First-principles data

GGA-PBEsol gives a Cd dopant on a Sc site (Cd_{Sc}) in ScGaN2 in No. 166 (site fraction 1/7) a total spin magnetic moment of the cell of 0.919 μB and a highest spin moment of any atom of 0.084 μB.
GGA-PBE gives a neutral Ru vacancy defect (Vac_{Ru}) in RuZnB4 in No. 25 (24-atom supercell, referenced to the pure elements) a formation energy of 3.36 eV.
GGA-PBEsol predicts that a two-dimensional crystal of SnBiSbTe4 has an ionization potential of 5.16 eV.
GGA-PBE predicts that the (100) surface of tetragonal ZrO2 (d_slab = 3.6 Å) has a mean distance to the closest neighbouring atom of 1.994 Å, a film thickness (nucleus to nucleus) of 1.892 Å and a minimum nearest-neighbour distance of 1.994 Å.